{"compound": "alpha-V2O5", "space_group": "Pmmn", "system": "at 300 K", "method": "r²SCAN+rVV10", "median speed of the phonons responsible for heat conduction along the hardest heat-flow direction [km s⁻¹]": 2.0, "median heat-carrier lifetime in the least thermally conductive direction [ps]": 3.4}
{"compound": "CuDyGe", "space_group": "No. 186", "system": "CB electrons", "method": "HSE06", "maximum PF/τ at 300 K [×10¹⁰ W/(m K² s)]": 4.7, "maximum PF/τ at 600 K [×10¹⁰ W/(m K² s)]": 14, "maximum PF/τ at 900 K [×10¹⁰ W/(m K² s)]": 25}
{"compound": "ZnY2Se4 spinel", "method": "r²SCAN+rVV10", "single-axis rms displacement u_rms (Y, 0 K) [Å]": 0.041, "single-axis rms displacement u_rms (Zn, 0 K) [Å]": 0.049, "single-axis rms displacement u_rms (Se, 0 K) [Å]": 0.043}
{"compound": "BiNiLa", "space_group": "No. 216", "method": "r²SCAN", "remark": "signs depend on the cell's orientation", "electronic contribution to the electro-optic coefficient r41 [pm/V]": 3.98}
{"compound": "MoLa3N5", "space_group": "No. 140", "method": "r²SCAN+SOC", "remark": "The undoped crystal's own electrons and holes change the coefficient by 10 μV/K or more up to 10¹⁹ per cm³ at 900 K, and the second set's often at heavier doping and lower temperature too. Those values hang on the gap, and on giving electrons and holes the same relaxation time. r2SCAN usually makes a gap too narrow. HSE06 gives these bands a gap of 1.48 eV", "Seebeck coefficient S of the undoped material at 600 K [μV K⁻¹]": 145, "Seebeck coefficient S of the undoped material at 900 K [μV K⁻¹]": 163}
{"compound": "Ba2CaSeO6", "space_group": "Fm-3m", "system": "at 300 K", "method": "r²SCAN", "phonon frequency at 50% of cumulative κ_lat (grain size 100 nm) [cm^-1]": 93, "phonon frequency at 90% of cumulative κ_lat (grain size 100 nm) [cm^-1]": 278}
{"compound": "SnZrO4", "space_group": "No. 65", "system": "at 600 K", "method": "r²SCAN", "phonon thermal conductivity in the a direction inside one 100 nm grain [W m⁻¹ K⁻¹]": 7.3, "intragrain lattice thermal conductivity along b for a grain size of 100 nm [W m⁻¹ K⁻¹]": 8.4, "c-axis κ_ph within one 100 nm crystallite [W m⁻¹ K⁻¹]": 12}
{"compound": "SnGd2S5", "space_group": "No. 55", "system": "at 300 K", "method": "r²SCAN", "phonon thermal conductivity in the a direction inside one 100 nm grain [W m⁻¹ K⁻¹]": 1.7, "intragrain lattice thermal conductivity along b for a grain size of 100 nm [W m⁻¹ K⁻¹]": 2.2, "c-axis κ_ph within one 100 nm crystallite [W m⁻¹ K⁻¹]": 3.4}